Calculated properties

Formula & Symmetry & Functional & Remark & Energy of formation [eV/atom] & experiment \\
\hline
Ni6In2N & Fm-3m & GGA-PBEsol & - & -0.18 & - \\
MgTlO6I & #149 & WC & doubtful: it includes the strain energy of another functional's geometry & -0.90 & - \\
CoIrGe2Si2 & #166 & GGA-PBEsol & - & -0.34 & - \\
Rb3K3OS2 & #42 & GGA-PBEsol & - & -0.97 & - \\
beta-strontium cyanamide & - & RPA@r2SCAN & - & -0.88 & SrCN2 (phase not stated): formation enthalpy -72.5 kcal/mol (298 K) \\
HfAgZn4 & #123 & HSE & doubtful: it includes the strain energy of another functional's geometry & -0.10 & - \\
AgCuCdSnSe4 & #82 & PET-OMat-S (machine-learned potential) & - & -0.36 & - \\
CaIrPtSi2 & #119 & MS1 & - & -0.83 & - \\
ordered K2NaAs0.5P0.5 & #187 & BEEF-vdW & - & -0.33 & - \\
α-magnesium sesquicarbide & - & optB88-vdW & - & -0.03 & formation enthalpy 79.5 kJ/mol (298 K) \\
BaAuZnGa2 & #119 & PET-MAD-S 1.6 (machine-learned potential) & - & -0.52 & - \\
Y4AgAl3 & #139 & HSE & - & -0.46 & - \\